Computed values

- ordered Hf0.25Zr0.5Ti0.25Si in Pm, W replacing Zr (site 1 of 2), 1/8 substitution: r2SCAN+SOC (remark: doubtful: it includes the strain energy of another functional's geometry) substitutional energy 2.23 eV
- Sc4YN5 in R-3m, O replacing N (site 2 of 3), 1/15 substitution: MACE-MPA-0 (machine-learned potential) substitutional energy -3.37 eV